Simulation summary

According to PBE0-D3(BJ)/SMD//B3LYP-D4, the aqueous cleavage of the Si-Cl bond of Si(SiH3)3-Cl (a cluster model of silicon after a halogen's etch) by F⁻ (1 further explicit water, etchant at 1 mol/L, associative path) (remark: this method missed its lab check; the change with temperature is unreliable; rough, as its top isn't a saddle; with so few waters the separated reactants lie too high, so the etchant seems too reactive) has a log10 of the per-bond transition state theory rate in s⁻¹ at 80 °C in 1 M etchant of 7.1. At the ωB97M-V/C-PCM//B3LYP-D4 level, the Si(GeH<sub>3</sub>)(SiH<sub>3</sub>)<sub>2</sub>-H + CH3CO3H reaction in water (Si-H bond oxidation, SiGe cluster model) (etchant conc. 1 M, single-step oxidation, 3 added explicit H₂O) (remark: this method missed its lab check; the change with temperature is unreliable; B3LYP-D4 and ωB97M-V disagree, so the saddle may be misplaced; probably too high, as this functional overestimates saddles with a long O-O bond) shows a log10 of the per-bond transition state theory rate in s⁻¹ at 80 °C in 1 M etchant of -11.8. At the LC-ωPBE-D3(BJ)/SMD//B3LYP-D4 level, the aqueous cleavage of the B-O bond of [B(OH)F2-OSiH3]⁻ (a cluster model of borosilicate glass) by F⁻ (3 extra explicit H2O, [etchant] = 1 M, dissociative mechanism) (remark: this method missed its lab check; the change with temperature is unreliable; continuum solvation is poor at so high a charge) shows a log10 of the per-bond transition state theory rate in s⁻¹ at 80 °C in 1 M etchant of -9.2. According to PBE0-D3(BJ)/SMD//B3LYP-D4, the attack by water, facilitated by aqueous H<sub>2</sub>PO<sub>4</sub>⁻, that cleaves the Si–N linkage of a Si(OH)<sub>3</sub>-NH<sub>2</sub> cluster representing silicon nitride (with 3 extra explicit water molecules and 1 M etchant, via an associative route) (remark: this method missed its lab check; the change with temperature is unreliable; ωB97M-V's Si-N barriers are far below those from measured etch rates) has a log10 of the per-bond transition state theory rate in s⁻¹ at 80 °C in 1 M etchant of 8.8 and a log10 of the per-bond transition state theory rate in s⁻¹ at 160 °C in 1 M etchant of 7.7. According to ωB97M-V/C-PCM//B3LYP-D4, the aqueous cleavage of the Si-H bond of Si-H at a corner of a ten-atom cage cut from silicon and capped with H, as on a (111) face (a cluster model of silicon) by HF2⁻ (with 3 extra explicit water molecules and 1 M etchant, via an associative route) (remark: this method missed its lab check; the change with temperature is unreliable) has a log10 of the per-bond transition state theory rate in s⁻¹ at 80 °C in 1 M etchant of -7.5. At the LC-ωPBE-D3(BJ)/SMD//B3LYP-D4 level, the reaction of aqueous OH⁻ with the arsenic-doped oxide model cluster Si(OH)<sub>3</sub>-OAs(OH)<sub>2</sub> that breaks the Si–O bond (with 3 extra explicit water molecules and 1 M etchant, via an associative route) (remark: this method missed its lab check; the change with temperature is unreliable) shows a log10 of the per-bond transition state theory rate in s⁻¹ at 80 °C in 1 M etchant of 7.0. At the PBE0-D3(BJ)/SMD//B3LYP-D4 level, Ti–N bond cleavage in Ti(OH)<sub>3</sub>-NHTi(OH)<sub>3</sub> (a cluster model of an oxidized titanium nitride surface) by H<sub>2</sub>SO<sub>4</sub> in aqueous solution (pathway with the new ligand coordinating to the metal first, 3 additional explicit waters, preformed etchant complex at 1 mol/L) (remark: this method missed its lab check; the change with temperature is unreliable; rough, as its top isn't a saddle; the metal has fewer neighbors than in many solids, so may react far more easily than its film; the metal may hold too few waters; ωB97M-V's barriers on metals are below measured ones; forms with a further bridge, which can be much lower, were left out) shows a log10 of the pseudo-first-order Eyring rate constant per bond in s⁻¹ at 80 °C and 1 mol/L preassociated etchant of 7.4 and a log10 of the pseudo-first-order Eyring rate constant per bond in s⁻¹ at 160 °C and 1 mol/L preassociated etchant of 8.7. At the PBE0-D3(BJ)/SMD//B3LYP-D4 level, the aqueous-phase oxidation of GeH(SiH<sub>3</sub>)F-SiH<sub>3</sub> (a model cluster for SiGe) with H<sub>2</sub>O<sub>2</sub> at the Ge-Si bond (with 3 extra water molecules treated explicitly, 1 mol L⁻¹ etchant, oxidation via a multistep mechanism) (remark: this method missed its lab check; the change with temperature is unreliable; ωB97M-V's barriers for Ge and SiGe are far above those from measured etch rates) shows a log10 of the per-bond transition state theory rate in s⁻¹ at 80 °C in 1 M etchant of -3.5.